Calculated properties

When an O atom (of a hydroxyl; neighbours Zn at 2.05 Å (which has 5 O), Zn at 2.06 Å (4 O), In at 2.37 Å (5 O); H at 0.966 Å; 0.97 Å from the defect) at interstitial H (charge +1; as a hydroxyl; nearest metals Zn at 2.5 Å, Zn at 2.6 Å, In at 2.8 Å, Zn at 2.8 Å and Zn at 2.9 Å) in amorphous In-Ga-Zn-O (In:Ga:Zn = 1:1:2) (spectral broadening 1 eV, measured ZnO peak used as the energy calibration standard) is calculated with r2SCAN with a full core hole (remark: such values missed their lab check; a learned potential made the glass), the onset of the O K-edge absorption (where the cross-section reaches 0.25 Mb) is 532.99 eV, the centroid of the O K-edge absorption (over 528 to 548 eV) is 539.12 eV, the peak energy of the O K-edge absorption (1st of 3 peaks) is 534.7 eV, the peak energy of the O K-edge absorption (2nd of 3 peaks) is 539.0 eV and the peak energy of the O K-edge absorption (3rd of 3 peaks) is 546.6 eV.
When wz-GaN:Ca,Zr with 16.7% Ca and 16.7% Zr as percentages of all cation sites ((0001) film, εxx = εyy = +2%, single SQS cell (Ga32Ca8Zr8N48), lowest unconstrained switching pathway found, 48 f.u. switched) is calculated with HSE06 on r2SCAN+rVV10 geometries, the calculated band gap (at the transition state) is 2.32 eV.
When crystalline AlP (F-43m) containing 6.25 Si_Al impurities per hundred Al sites (1.5×10²¹ cm⁻³) (periodically repeated neutral dopants, lattice constants fixed at the undoped r2SCAN values, no SOC) is calculated with r2SCAN meta-GGA (remark: not checked against measurements), the Fermi level above the conduction band edge (undoped host with as many electrons in rigid bands) is 0.517 eV and the density of states at the Fermi level (undoped host with as many electrons in rigid bands) is 5.4e+21 per eV per cm³.
We ran r2SCAN + Kubo-Greenwood on PBEsol geometries on Ni randomly substituted for Cu in CuAl2 (space group I4/mcm, No. 140) (24.8 defects per 100 lattice sites, i.e. 74% of the Cu sublattice, static lattice, directionally averaged) (remark: the extrapolation to zero broadening is over 20% unsure; may be somewhat high, as the method gives the perfect crystal a resistivity too) and found that its residual resistivity is 4.8 μΩ cm and its residual resistivity per defect concentration is 0.19 μΩ cm per % of sites.
We ran r2SCAN meta-GGA on zirconium-site silicon neighboring zirconium-site silicon in monoclinic ZrO2 (charge 0, C1 symmetry, atom: the defect's Si with the shorter distance to its nearest O, with 4 O as neighbours) and found that its on-site force constant (stiffest axis, with all other atoms held) is 48.6 eV/Å², its on-site force constant (middle axis, with all other atoms held) is 40.5 eV/Å² and its on-site force constant (softest axis, with all other atoms held) is 29.5 eV/Å².
We ran HSE06 ΔSCF on r2SCAN geometries on a boron-on-nitrogen antisite neighboring an interstitial hydrogen atom in h-BN (space group P63/mmc, No. 194) (at the measured lattice, charge +1, atom: N with 3 B at 1.40 to 1.48 Å, 2.2 Å from the defect) (remark: such values missed their lab check) and found that its core-level N 1s binding-energy shift (relative to the perfect crystal) is 1.43 eV.
When hafnium-site magnesium neighboring hafnium-site tantalum in HfZrO4 (space group Pc, No. 7) (polar orthorhombic phase, Hf and Zr in alternate (001) planes, charge 0, spin 1/2, about C1 symmetry, nucleus: O with 2 Hf at 2.02 to 2.21 Å and 1 Zr at 2.17 Å, 2.62 Å from the atom with the most spin) is calculated with r2SCAN on HSE06 geometries, the quadrupole coupling eQVzz/h of ¹⁷O is 1.79 MHz and the net spin on the atom (in its Voronoi cell) is 0.082 electrons.
When an N atom (in CH3N; bonded to C, and to 3 Rh of the surface) of the adsorbed product of the step NMe2* → NMe* + CH3* (earlier: NMe2 is adsorbed alone) on bare Rh(111) (coverage 1.01 per nm²) is calculated with RPBE ΔSCF on r2SCAN+rVV10 geometries (remark: not checked against measurements; the product may have lower forms), the core-level N 1s binding-energy shift (relative to N bonded to H and 2 C in gaseous HNMe2, after adding the adsorbate-free surface's work function) is -1.78 eV.
When the reaction SiH4(g) + H* → SiH3* + H2(g) (exchange with a surface group; the molecule's H atom bonds to the surface group's H atom, and the rest of the molecule stays on the surface) at a surface P atom on H-covered 2×2 In0.5Ga0.5P(001) surface (one hydrogen atom per dimer, 1.28 nm² surface cell) is calculated with r2SCAN+rVV10 (remark: one random arrangement of the alloy), the zero-point correction to the activation barrier (from the adsorbed state) is -0.10 eV and the zero-point correction to the transition-state energy (relative to the separated reactants) is -0.07 eV.
We ran RPBE//r2SCAN+rVV10 on the reaction Fe* + 3 F* + 3 CH4(g) → Fe vacancy + Fe(CH3)3(g) + 3 HF(g) at a top Fe atom (originally bonded to 5 F) on 5-coordinated surface site of FeF3 (01-12) (in-plane supercell area: 1.33 nm2) (remark: r2SCAN+rVV10 missed its lab check on which materials etch) and found that its overall reaction energy per atom removed is 6.74 eV.
We ran PBE0-D3(BJ)//ωB97X-D3(BJ) on the gas-phase protolysis Ti(CH3CH(CH3)O)4 + CH3OH → Ti(CH3CH(CH3)O)3(CH3O) + CH3CH(CH3)OH (remark: the same calculation in ωB97M-V missed its lab check on activation energies; the saddle lies below the separated products) and found that its activation enthalpy at 298 K (from separated reactants, singlet path) is 0.4 kJ/mol.
We ran r2SCAN meta-GGA on Zn in the symmetric tilt Σ3(112)/[1-10] GB of fcc Ir (area per solute atom of 0.72 nm²) (remark: not checked against measurements) and found that its free-surface segregation energy from a substitutional site in bulk Ir (negative if bound) (solute at its most stable site on either fracture surface) is -1.22 eV.
We ran rev-vdW-DF2//r2SCAN+rVV10 on the ligand transfer F* + SiHCl3 → Cl* + SiHFCl2, which hands Cl to a top Zn atom (originally bonded to 4 F and 1 O) on fluorinated wz-ZnO(10-10), 11.9 F nm⁻² (in-plane supercell area: 1.34 nm2) (remark: r2SCAN+rVV10 missed its lab check on barriers; a higher saddle may lie on the way; the saddle covers only a later part of the step; the surface is metastable, as it has a lower form) and found that its activation barrier (from the adsorbed state) is 0.68 eV and its transition-state energy (relative to the separated reactants) is 0.30 eV.
When the reaction H2O(g) → OH* + H* (dissociative adsorption; OH goes to the Ga atom and H to the Sb atom) at two bonded surface atoms (bare Ga and bare Sb) on clean (110) surface of GaSb (1.58 nm² simulation cell) is calculated with ωB97M-V//r2SCAN+rVV10 (remark: r2SCAN+rVV10 missed its lab check on barriers), the activation barrier (from the adsorbed state) is 1.73 eV, the transition-state energy (relative to the separated reactants) is 0.91 eV and the reverse barrier is 0.90 eV.
When gaseous AsCl2(NiPr2) (name: dichloro(diisopropylamino)arsine) is calculated with binary-encounter-Bethe (BEB) theory on G0W0 levels//ωB97X-D3(BJ) (remark: not checked against measurements), the electron energy at the peak of the ionization cross section is 70 eV.
We ran r2SCAN meta-GGA on an In atom (bonded to 6 O; 3.88 Å from the defect) at interstitial H (charge -1; as H on metal; nearest metals In at 1.7 Å, In at 2.0 Å, In at 3.1 Å, In at 3.5 Å and Ga at 3.7 Å) in amorphous In-Ga-Zn-O (In:Ga:Zn = 10:1:1) (remark: not checked against measurements; a learned potential made the glass; usually not the lowest form at this charge; without the cell's charged background, about 0.2 eV higher per unit of positive charge; with the core hole its sign may differ) and found that its initial-state In 1s binding-energy shift (relative to its element's mean in the defect-free film) is 0.69 eV and its initial-state In 1s binding-energy shift (relative to the same atom without the defect) is -0.07 eV.